LaTaN2O [#26]; hybrid DFT (HSE06); unit-cell edge length a: 4.071 Å; b lattice parameter: 5.667 Å; unit-cell parameter c: 5.741 Å; theoretical density: 9.124 g/cm³; average nearest-neighbor distance ⟨dNN⟩: 2.068 Å